Simulation summary

| Compound | Case | Method | Remark | Result |
|---|---|---|---|---|
| Rh(acac)3 on Rh(111) with 15.9 preadsorbed Si atoms per nm² | 1.57 nm² cell, acac: acetylacetonate | r²SCAN+rVV10//rev-vdW-DF2 | the same calculation in rev-vdW-DF2 missed its lab check on clean surfaces; the slab's lower magnetic state isn't used | surface binding energy of the adsorbate, Eb (negative if bound) -0.71 eV |
| atomic Cl adsorbed on GaN(0001), with three Cl for every four top Ga atoms | coverage 0.95 per nm² | r²SCAN+rVV10 | not checked against measurements; the slab has an unscreened polarization field; at best metastable, as a reacted form is lower in r2SCAN+rVV10 | adsorption energy, negative when adsorption is favourable -1.02 eV; E(adsorbate/surface) − E(surface) − ½E(Cl₂) 0.29 eV |
| SiMe3(OMe) adsorbed on a free monolayer of MoS2 | molecular adsorbate, areal density 0.72 nm⁻² | r²SCAN+rVV10 | not checked against measurements | adsorption energy, negative when adsorption is favourable -0.43 eV |
| B(OEt)3 adsorbed on α-cristobalite SiO2(101) with 4.9 single silanols per nm² | molecular adsorbate, areal density 0.61 nm⁻² | ωB97M-V//r²SCAN+rVV10 | the same calculation in r2SCAN+rVV10 missed its lab check | adsorption energy, negative when adsorption is favourable -1.03 eV |
| SiF2 adsorbed on Mo(321) | - | rev-vdW-DF2 | this method missed its lab check | surface binding energy of the adsorbate, Eb (negative if bound) -2.97 eV; formation energy (gas-phase references: HF, SiH₄, H₂) -4.06 eV |
| HfCp(NMe2)3 adsorbed on hydroxylated monoclinic HfO2(-111), with 2.3 terminal OH, 2.3 bridging OH and 2.3 H2O per nm² | molecular adsorbate, areal density 0.76 nm⁻² | r²SCAN+rVV10 | not checked against measurements | adsorption energy, negative when adsorption is favourable -1.09 eV |
| TiCl₄/hydroxylated m-ZrO₂(-111), bridging OH density 4.5 nm⁻² | molecular adsorbate, areal density 0.75 nm⁻² | RPA@PBEsol//r²SCAN+rVV10 | not checked against measurements; a bond of the surface opens | adsorption energy, negative when adsorption is favourable -2.61 eV |
| Hf(NEtMe)4 adsorbed on bare cubic TaN(100), distorted | molecular adsorbate, areal density 0.65 nm⁻² | vdW-DF2 | the same calculation in r2SCAN+rVV10 missed its lab check; the thin slab distorts; the surface is metastable, as it has a lower form | adsorption energy, negative when adsorption is favourable -2.39 eV |
| Si(nPr)(OMe)3 adsorbed on β-Si3N4(0001) with 6.0 F and 6.0 NH per nm² | molecular adsorbate, areal density 0.67 nm⁻² | ωB97M-V//r²SCAN+rVV10 | not checked against measurements | adsorption energy, negative when adsorption is favourable -0.88 eV |
| thiophene adsorbed on TiN(111), with a full layer of NH in the places of the next N | molecular adsorbate, areal density 1.08 nm⁻² | r²SCAN+rVV10 | not checked against measurements; an idealized termination | adsorption energy, negative when adsorption is favourable -0.42 eV |
| RuCp2 adsorbed on hydroxylated α-Al2O3(0001), with 15.3 bridging OH per nm² | molecular adsorbate, areal density 0.73 nm⁻² | rev-vdW-DF2//r²SCAN+rVV10 | not checked against measurements | adsorption energy, negative when adsorption is favourable -0.70 eV |
| (3-aminopropyl)triethoxysilane adsorbed on Si(100)-(2×1), with one OH and one H on each dimer, and every OH on the same side of the row | molecular adsorbate, areal density 0.42 nm⁻² | rev-vdW-DF2//r²SCAN+rVV10 | not checked against measurements | adsorption energy, negative when adsorption is favourable -1.34 eV |
| Si₃H₈ adsorbed on δ-Ni₂Si(100) (b < a < c setting) with Ni termination | - | r²SCAN+rVV10//rev-vdW-DF2 | the same calculation in rev-vdW-DF2 missed its lab check; an adsorbate has partly split | surface binding energy of the adsorbate, Eb (negative if bound) -3.94 eV; formation energy referenced to gas-phase SiH₄ and H₂ -3.76 eV |
| acetic acid adsorbed on Ge(100)-(2×1), with one OH and one H on each dimer, and every OH on the same side of the row | molecular adsorbate, areal density 0.78 nm⁻² | RPBE-D3//r²SCAN+rVV10 | not checked against measurements | adsorption energy, negative when adsorption is favourable -0.72 eV |
| cyclo[CH(CH₂CH₃)CH₂CH₂CH₂CH₂CH₂]* on Ru(10-15) | - | r²SCAN+rVV10//rev-vdW-DF2 | the same calculation in rev-vdW-DF2 missed its lab check | surface binding energy of the adsorbate, Eb (negative if bound) -1.48 eV; formation energy referenced to gas-phase CH₄ and H₂ 4.22 eV |
| (1,3-cyclohexadiene)(methylcyclopentadienyl)iridium adsorbed on Ir(111), with a quarter layer of O in fcc hollows (2×2) | molecular adsorbate, areal density 0.98 nm⁻² | vdW-DF2 | not checked against measurements | adsorption energy, negative when adsorption is favourable -0.82 eV |
| SiBr₃I on Si-terminated NbSi₂(10-12) | - | optB88-vdW//rev-vdW-DF2 | the same calculation in rev-vdW-DF2 missed its lab check | surface binding energy of the adsorbate, Eb (negative if bound) -0.74 eV; formation energy with HBr(g), SiH₄(g), HI(g) and H₂(g) as reference species -3.74 eV |
| Zr(NMe2)4 adsorbed on bare W(110) | molecular adsorbate, areal density 0.88 nm⁻² | rev-vdW-DF2 | the same calculation in r2SCAN+rVV10 missed its lab check; at best metastable, as a reacted form is lower in r2SCAN+rVV10 | adsorption energy, negative when adsorption is favourable -3.63 eV |
| HF adsorbed on fluorinated bixbyite In₂O₃(111) with 10.1 F per nm² | molecular adsorbate, areal density 0.56 nm⁻² | ωB97M-V//r²SCAN+rVV10 | not checked against measurements; one of several forms of this termination | adsorption energy, negative when adsorption is favourable -1.12 eV |
| PtF4 adsorbed on Si-terminated PtSi(011) (axes b < a < c) | - | r²SCAN+rVV10//rev-vdW-DF2 | the same calculation in rev-vdW-DF2 missed its lab check | surface binding energy of the adsorbate, Eb (negative if bound) -6.19 eV; formation energy relative to Pt(s), HF(g) and H₂(g) -0.27 eV |
| CO₂ on Pt(111) | - | optB88-vdW//rev-vdW-DF2 | the same calculation in rev-vdW-DF2 missed its lab check | surface binding energy of the adsorbate, Eb (negative if bound) -0.23 eV; formation energy (gas-phase references: H₂O, CH₄, H₂) 1.65 eV |
| HF precursor or gas species adsorbed on hydroxylated anatase TiO₂(001), terminal OH site density 4.7/nm² | molecular adsorbate, areal density 0.78 nm⁻² | HSE06-D3//r²SCAN+rVV10 | not checked against measurements; the real surface's reconstruction is left out; at best metastable, as a reacted form is lower in r2SCAN+rVV10 | adsorption energy, negative when adsorption is favourable -0.67 eV |
| HfCl₄ on fluorinated wurtzite ZnO(0001) (5.6 bridging F/nm²) | molecular adsorbate, areal density 0.92 nm⁻² | ωB97M-V//r²SCAN+rVV10 | not checked against measurements; the slab has an unscreened polarization field; a bond of the surface opens | adsorption energy, negative when adsorption is favourable -3.04 eV |
| Zn(iPr)2 adsorbed on bare Cu(111) | molecular adsorbate, areal density 0.67 nm⁻² | vdW-DF2 | the same calculation in r2SCAN+rVV10 missed its lab check; at best metastable, as a reacted form is lower in r2SCAN+rVV10 | adsorption energy, negative when adsorption is favourable -0.53 eV |